Task: estimate the r2SCAN+rVV10 result for the reaction La-O + HF → La-F + H-O of one molecule with one La-O bond in amorphous La2O3 (at one 2.46 Å bond picked as typical, with the attacked La bonded to 7 O, and the leaving O to 4 La at angles of 104°, 106° and 135° to the bond, before the molecule comes) (remark: a learned potential made the glass).
Answer: Bader charge of the attacked La 2.08 e and Bader charge of the leaving O -1.40 e

Task: estimate the r2SCAN+rVV10 result for the reaction La-O + H2O → La-OH + H-O of one molecule with one La-O bond in amorphous LaAlO3 (at one 2.48 Å bond picked as typical, with the attacked La bonded to 8 O, and the leaving O to 4 La at angles of 94°, 98° and 147° to the bond, with the molecule beside it, before it reacts) (remark: a learned potential made the glass; other bonds change too).
Answer: Bader charge of the attacked La 2.16 e, Bader charge of the leaving O -1.36 e, Bader charge of the molecule's O -1.34 e and Bader charge of the transferred H 0.64 e